With DFT-r2SCAN, we obtain for CsKAg2TiTe4 [Pma2] a mean K–neighbor distance (18 nearest neighbors) of 4.216 Å.

Calculations on KAg3Se2 [C2/m] with DFT-PBEsol yield a mean K–neighbor distance (18 nearest neighbors) of 3.780 Å.